CoPdNi5 (space group No. 107), neutral Pd-on-Ni antisite (Pd_{Ni}) (site 5 of 5), 35-atom supercell, elemental reference states / GGA-PBEsol / formation energy: 0.17 eV
TiMo6Co (space group No. 12), neutral Mo vacancy defect (v_{Mo}) (next to 1 Co, 10 Mo and 3 Ti), 24-atom supercell, elemental reference states / r2SCAN meta-GGA / formation energy: 3.38 eV